Simulation summary

According to r2SCAN+SOC, the (10$\bar{1}$0) facet of Zr$_2$NbC$_2$N [#164] (thickness t = 8.4 Å) has a density of states within about 0.2 eV of the Fermi level of 0.439 states/eV per atom.

According to HSE06 hybrid DFT, ordered Sc$_{0.8}$Al$_{0.1}$In$_{0.1}$N [#2] (remark: doubtful: it includes the strain energy of another functional's geometry) has an energy of mixing from Sc4InN5 and Sc4AlN5 in the C2/m structure of 6.509 meV/atom.